Calculated properties

Task: estimate the r2SCAN with the gap of G0W0@r2SCAN, with independent particles result for GaAl(BO3)2 (R-3, no. 148) (gap: G0W0).
Answer: largest principal refractive index in the long-wavelength limit 1.73 and effective single-oscillator energy 15.3 eV

Task: estimate the r2SCAN with the gap of HSE06, with independent particles result for Ca4GeSi3N8 (P-4, no. 81).
Answer: largest principal refractive index in the long-wavelength limit 2.13 and effective single-oscillator energy 8.9 eV

Q: What does r2SCAN with the gap of G0W0@r2SCAN, with independent particles give for MgBe2N2 (P-3m1, no. 164) (gap: G0W0)?
A: The largest principal refractive index in the long-wavelength limit is 2.02 and the effective single-oscillator energy is 11.5 eV.

Task: estimate the r2SCAN+rVV10 with the gap of G0W0@r2SCAN, with independent particles result for wurtzite BeS (P63mc) (gap: G0W0).
Answer: largest principal refractive index in the long-wavelength limit 2.17 and effective single-oscillator energy 9.5 eV

Q: What does r2SCAN with the gap of G0W0@r2SCAN, with independent particles give for CaSiN2 (I-42d, no. 122) (gap: G0W0)?
A: The largest principal refractive index in the long-wavelength limit is 2.03 and the effective single-oscillator energy is 10.3 eV.

Task: estimate the r2SCAN+rVV10 with the gap of HSE06, with independent particles result for CuN3 (I41/amd, no. 141).
Answer: largest principal refractive index in the long-wavelength limit 3.24 and effective single-oscillator energy 4.5 eV

Task: estimate the r2SCAN with the gap of HSE06, with independent particles result for Be2Si3CN4 (I-4m2, no. 119).
Answer: largest principal refractive index in the long-wavelength limit 2.13 and effective single-oscillator energy 10.6 eV

Q: What does r2SCAN with the gap of HSE06, with independent particles give for BiSiBO5 (P31, no. 144)?
A: The largest principal refractive index in the long-wavelength limit is 1.99 and the effective single-oscillator energy is 9.1 eV.

Task: estimate the r2SCAN with the gap of HSE06, with independent particles result for BaLaScTiO6 (R3, no. 146).
Answer: largest principal refractive index in the long-wavelength limit 2.16 and effective single-oscillator energy 8.5 eV

Task: estimate the r2SCAN with the gap of HSE06, with independent particles result for Be2SiC2 (P63mc).
Answer: largest principal refractive index in the long-wavelength limit 2.97 and effective single-oscillator energy 6.0 eV

Q: What does r2SCAN+rVV10 with the gap of HSE06, with independent particles give for Lu2ZrS5 (C2/c, no. 15)?
A: The largest principal refractive index in the long-wavelength limit is 2.65 and the effective single-oscillator energy is 5.0 eV.

Q: What does r2SCAN with the gap of HSE06, with independent particles give for Hf3Zr4GeO16 (P-42m)?
A: The largest principal refractive index in the long-wavelength limit is 2.13 and the effective single-oscillator energy is 10.3 eV.

Task: estimate the r2SCAN, with independent particles result for double perovskite Sr2AlTaO6 (Fm-3m, no. 225) (gap: own).
Answer: largest principal refractive index in the long-wavelength limit 2.05 and effective single-oscillator energy 8.5 eV

Q: What does r2SCAN with the gap of HSE06, with independent particles give for WSe2 (P63/mmc, no. 194)?
A: The largest principal refractive index in the long-wavelength limit is 3.71 and the effective single-oscillator energy is 4.0 eV.

Q: What does r2SCAN with the gap of HSE06, with independent particles give for wolframite InTaO4 (P2/c)?
A: The largest principal refractive index in the long-wavelength limit is 2.09 and the effective single-oscillator energy is 9.3 eV.

Q: What does r2SCAN with the gap of HSE06, with independent particles give for LiSr3Y3Sn5O18 (P21/m, no. 11)?
A: The largest principal refractive index in the long-wavelength limit is 1.98 and the effective single-oscillator energy is 10.0 eV.